Computed values

K2TlAs (P21/m) was studied in r2SCAN+rVV10, where its field gradient Vzz (Tl) equals 68.4 ×10²¹ V/m², its field gradient's asymmetry (Tl) equals 0.29, its field gradient Vzz (As) equals 4.12 ×10²¹ V/m², its field gradient's asymmetry (As) equals 0.51, its quadrupole coupling size (As) equals 30.9 MHz and its highest NQR line (As) equals 16.1 MHz. Within DFT-r2SCAN, RbNaCd3O4 (Cm) is found to have a field gradient Vzz (Rb) of -1.87 ×10²¹ V/m², a field gradient's asymmetry (Rb) of 0.96, a quadrupole coupling size (Rb) of 6.05 MHz, a highest NQR line (Rb) of 3.46 MHz, a field gradient Vzz (Na) of 1.75 ×10²¹ V/m² and a field gradient's asymmetry (Na) of 0.43.